titanium platinum nickel silicide Ti3Pt2NiSi3 in P3m1, trigonal | DD-RSH-CAM | calculated lowest direct bandgap: 1.556 eV
rubidium rhodium sulfide RbRhS2 in R3m, rhombohedral, cell parameters taken from CsRhS2 | HSEsol+SOC | calculated lowest direct bandgap: 2.341 eV